initially bare Al(111), then modified (added Cl: 10.9 per nm²), recoil ejection of AlCl2 from the surface, kick along the outward normal to the group AlCl2 as a whole, which has 2 Al-Cl bonds to the surface and whose Al lies 1.96 Å below the highest atom, 0.83 nm² cell at 0 K | r2SCAN molecular dynamics (remark: this method missed its lab check on differences between elements' cohesive energies; the threshold for a recoil of one of its atoms alone could be quite different) | threshold recoil energy at which the Al leaves as AlCl₃ 3.09 eV
rearranged form of bare monoclinic HfO2(001), then modified (added HCl: 0.9 per nm²), recoil ejection of OH from the surface, 1.06 nm² cell, 0 K, initial velocity along the outward normal given to the whole OH unit, which is anchored by 2 O-Hf bonds and whose O sits 0.94 Å below the top atom | r2SCAN molecular dynamics (remark: not checked against measurements; may be off, as the trajectory didn't conserve energy well; the threshold for a recoil of one of its atoms alone could be quite different) | critical recoil energy 7.51 eV | threshold recoil energy as a multiple of the removal energy without relaxation 1.19